Simulation summary

With r²SCAN, we obtain for an O atom (bonded to 2 Ga and 1 Zn; 2.60 Å from the defect) at interstitial H (charge -1; as H on metal; nearest metals Ga at 1.7 Å, Zn at 1.8 Å, Ga at 2.5 Å, In at 2.9 Å and In at 3.2 Å) in amorphous InGaZnO4 (cooled at 3 K/ps) (remark: not checked against measurements; a learned potential made the glass; usually not the lowest form at this charge; without the cell's charged background, about 0.2 eV higher per unit of positive charge; with the core hole its sign may differ) an initial-state O 1s binding-energy shift (relative to its element's mean in the defect-free film) of -0.30 eV and an initial-state O 1s binding-energy shift (relative to the same atom without the defect) of -0.33 eV.